crystal, space group, system, method, remark, result, measured
Si2O3Cl2, C2, -, a search for surface states (r2SCAN+rVV10), a learned potential puts a cut that couldn't be used 0.22 J/m² lower, calculated total in-gap energy width of surface states 3.53 eV; calculated in-gap extent of occupied surface states above the bulk VBM 3.01 eV; calculated extent of unoccupied surface states into the band gap 0.52 eV, -
CsMgScSe3, "Cmcm, orthorhombic", -, r2SCAN+rVV10, -, volume per atom 29 Å³ per atom, -
Mo2CoB2, "Immm, orthorhombic", -, r2SCAN, -, volume per atom 10 Å³ per atom, -
Cs4Rb6K4Si4Te3F24, "R-3m, rhombohedral", -, r2SCAN, -, volume per atom 24 Å³ per atom, -
LaBiOS2 (100), "C2/m, monoclinic", -, r2SCAN+D4, -, ionization potential 5.3 eV, -
NiPd3Be4, "P4/mmm, tetragonal", compare: mixture, RPBE, -, volume V from the Hammer–Hansen–Nørskov functional (RPBE) 10.98 Å³ per atom; formation energy computed using the RPBE functional -0.525 eV/atom, -
WC-type rhenium mononitride, -, -, r2SCAN, -, ΔHf 0.6 eV/atom, -
Mg4N2Se, "Fd-3m, cubic", -, r2SCAN+rVV10, -, compression modulus 93 GPa, -
LaNi2Al3, "Cmcm, orthorhombic", -, r2SCAN, -, root mean square Fermi velocity 4.02 10⁵ m/s; Drude plasma frequency for E ∥ a 3.76 eV; plasma frequency along the b axis 2.93 eV; plasma frequency for light polarized along c 2.89 eV, -
SnGe2O4, P42/mbc, -, r2SCAN, -, net magnetization 0.0 μ_B/atom, -
ZnO (zinc oxide), "P6_3/m, hexagonal", -, HSE06, -, net magnetization 0.0 μ_B/atom, "ZnO (P63mc): saturation moment per atom 0.0045 μB (298 K, defect-induced magnetism, 480 nm thick film, maximum versus thickness; bulk is diamagnetic, SQUID magnetometry)"
LiCuMgSiO4, C2221, -, HSE06, -, net magnetization 0.0 μ_B/atom, -